Computed values

NaCaMnO₄ in Cmcm by r2SCAN+U -> formation enthalpy -2.19 eV atom⁻¹
HfNi₂ in I4/mmm by r2SCAN -> formation enthalpy -0.39 eV atom⁻¹
Y₂ZnAl₃ in Cmce, spin-unpolarized by r2SCAN -> formation enthalpy -0.54 eV atom⁻¹
Hf3MnPt12 in P4/mmm by r2SCAN -> formation enthalpy -1.00 eV atom⁻¹
palmierite-type Ba₃Nb₂O₈ by r2SCAN -> formation enthalpy -3.16 eV atom⁻¹
BiVO4 in Pnna by r2SCAN+rVV10 -> formation enthalpy -2.11 eV atom⁻¹
WC-type hafnium monosulfide by r2SCAN -> formation enthalpy -1.69 eV atom⁻¹
Sc₂RuRh in Fm3̄m by r2SCAN -> formation enthalpy -0.85 eV atom⁻¹